Computed values

We ran HSE06 hybrid DFT on a near-interfacial N-centered dangling bond (back-bond atoms: 2 Si) in a nitrided-SiO$_2$-on-Si(001) structure (at a depth of 2.0 Å in amorphous SiO$_2$ from interface 2) (remark: one site in one model; shallow levels aren't counted) and found that its Fermi-level-independent charge state within the band gap of Si is -1 e.